IrNb₃ in No. 223 was studied in TASK, where its density of electronic states g(E) within roughly 0.4 eV on either side of the Fermi level equals 0.616 states/eV per atom.
Within r²SCAN+rVV10, cubic Ti₂MgO₄ is found to have a density of electronic states g(E) within roughly 0.4 eV on either side of the Fermi level of 0.584 states/eV per atom.